First-principles data

Formula, Symmetry, Case, Method, Remark, Result
NiSi2, Fm-3m, "(111) surface, 9.3 Å film", LDA, doubtful: it includes the strain energy of another functional's geometry, specific surface energy 1.33 J/m²
TaWSe4, P-6m2, -, PBE+D3(BJ), -, density of electronic states g(E) within roughly 0.4 eV on either side of the Fermi level 0.363 states/eV per atom
(111)-oriented cubic Cu2O surface, Pn-3m, t_film = 9.8 Å, PBEsol, -, specific surface energy 0.90 J/m²
rhombohedral Hf3S5Se, R3, "2D sheet, 2-layer-thick film", PBE+D3(BJ), -, electron effective mass 0.41 mₑ
In4GaPAs4, Imm2, "(010) surface, 8.4 Å film", PBEsol, -, calculated Eg 0.76 eV
monoclinic YLiO2, P21/c, -, HSE06@PBE, -, "calculated direct gap Eg,dir 5.880 eV"
(11-20)-oriented rhombohedral Al4C3 surface, -, t_film = 6.7 Å, PBEsol, -, nearest-neighbor distance averaged over all atoms 1.952 Å; geometric slab thickness excluding atomic radii 5.168 Å; minimum interatomic distance 1.923 Å
monoclinic ordered In0.75Ga0.25Se, Cm, "2D sheet, 1-layer-thick film", HSE06@PBE, doubtful, valence band maximum below the vacuum level 6.36 eV
monoclinic MoW3S6Se2, Cm, "2D sheet, 1-layer-thick film", optB88-vdW, -, hole effective mass mh* harmonically averaged over directions 0.509 mₑ
(11-20)-oriented hexagonal Sr2Ag2AsPb surface, P-6m2, t_film = 9.4 Å, PBE+D3(BJ), -, density of electronic states g(E) within roughly 0.2 eV on either side of the Fermi level 0.699 states/eV per atom
trigonal MoWTa, P3m1, -, EAM (force field), -, volume 16.4 Å^3/atom
trigonal TiZrHfN3, P3m1, "neutral Hf antisite on the Ti site (HfTi), supercell size: 24 atoms, reference: pure elements", MACE-MPA-0 (machine-learned potential), -, defect formation energy -0.14 eV
CdZnIn4O8, F-43m, "N substituting for O (next to 1 Cd and 3 In), 6.25% N", revPBE+D3(BJ), -, total spin moment per cell 1 Bohr magnetons; largest atomic spin magnetic moment 0.493 Bohr magnetons
(110)-oriented cubic InN surface, -, t_film = 8.9 Å, HSE06, -, valence band maximum below the vacuum level 5.84 eV
monoclinic ordered Sc2Se0.5Te2.5, Cm, -, rVV10, -, formation enthalpy -1.10 eV per atom
SnSi5Ge10, Imm2, -, LDA, doubtful: it includes the strain energy of another functional's geometry, excess enthalpy over a mechanical mixture of Amm2 Sn3Ge5 and Amm2 Si3Ge5 18.20 meV atom⁻¹
Hf7ZrC8, C2/m, -, PBE, -, density of electronic states g(E) within roughly 0.4 eV on either side of the Fermi level 0.143 states/eV per atom
NaTlIn2C2, P-6m2, "Zn substituting for Tl, 1 in 4", PET-OMat-S (machine-learned potential), -, substitution energy E_sub 0.81 eV
In2GaSb3, P3m1, "(11-20) surface, 6.8 Å film", PBE, -, electron affinity χ 4.31 eV
W4SeS7, -, "neutral S vacancy (site 2 of 3) in a sheet, 36-atom cell", PBEsol, doubtful, electron affinity χ 4.42 eV
orthorhombic MoNbGe4, Pmc21, -, PET-MAD-S 1.6 (machine-learned potential), -, arithmetic mean of the Voigt and Reuss shear moduli 105.7 GPa; Young's modulus E in the Hill approximation 256.7 GPa; VRH Poisson's ratio 0.214
cubic In4CuMgS8, F-43m, -, PBEsol, -, formation enthalpy -0.64 eV per atom
(11-20)-oriented rhombohedral AlGa3P3As surface, R3m, t_film = 9.7 Å, SCAN, doubtful: it includes the strain energy of another functional's geometry, specific surface energy 0.90 J/m²
Cd2ZnS2Se, P3m1, "Ga substituting for Zn, 1 in 4", PBEsol, doubtful, total spin moment per cell 0.109 Bohr magnetons; largest atomic spin magnetic moment 0.033 Bohr magnetons